Simulation summary

Crystal & Case & Method & Remark & Gallium-71 quadrupolar coupling C_Q [MHz] & Asymmetry parameter η of the electric field gradient tensor \\
\hline
low-density amorphous structure of InGaZnO$_{4}$ at 4.75 grams per cubic centimetre & Ga atom (neighbours O at 1.80, 1.80, 1.86 and 1.97 Å; nearest metal Zn at 2.96 Å; 2.42 Å from the defect) at interstitial H (charge +1; as a hydroxyl; nearest metals Ga at 2.4 Å, In at 2.6 Å, Zn at 2.8 Å, Ga at 3.2 Å and Zn at 3.3 Å) & HSE06 on r2SCAN geometries & such values missed their lab check; a learned potential made the glass & 28.5 & 0.42 \\